Simulation summary

Task: estimate the r²SCAN+rVV10 result for potassium monophosphide in P212121.
Answer: electron effective mass along [100] 0.32 m_e, electron m* (∥ c) 0.79 m_e and effective mass of electrons along the crystallographic b axis 3.1 m_e

Task: estimate the r²SCAN result for NbV2B in Cmcm.
Answer: mean Bader charge on niobium atoms 0.59 e, mean Bader charge on vanadium atoms 0.56 e and mean Bader charge on boron atoms -1.71 e

Q: What does r²SCAN give for Fe2Ni8As in C2/m?
A: The zz component of the Fe electric-field-gradient tensor in its principal axis system is 0.84 ×10²¹ V/m², the asymmetry parameter of the electric field gradient at Fe is 0.90, the zz component of the As electric-field-gradient tensor in its principal axis system is 1.98 ×10²¹ V/m², the asymmetry parameter of the electric field gradient at As is 0.50, the magnitude of the As quadrupole coupling constant is 14.9 MHz and the highest As NQR frequency is 7.77 MHz.

Task: estimate the r²SCAN result for La2IrZn in P21/m (remark: elastically unstable).
Answer: 11 component of the elastic stiffness tensor in Voigt notation 75.1 GPa, 12 component of the elastic stiffness tensor in Voigt notation 60.5 GPa, 13 component of the elastic stiffness tensor in Voigt notation 51.6 GPa, 22 component of the elastic stiffness tensor in Voigt notation 87.4 GPa, 23 component of the elastic stiffness tensor in Voigt notation 66.0 GPa and 33 component of the elastic stiffness tensor in Voigt notation 71.2 GPa